First-principles data

An O atom (bonded to 1 In, 1 Ga and 2 Zn; 3.89 Å from the defect) at an O vacancy (charge +2; the missing O was bonded to 3 In and 1 Zn; nearest metals In at 2.2 Å, In at 2.4 Å, In at 2.8 Å, In at 3.3 Å and Zn at 3.5 Å) in a-InGaZnO₄ at a low density of 5.53 g/cm³ was studied in LAK on r2SCAN geometries (remark: such values missed their lab check; a learned potential made the glass; includes a lasting rearrangement of the glass), where its ¹⁷O NMR quadrupolar coupling parameter C_Q equals 3.88 MHz.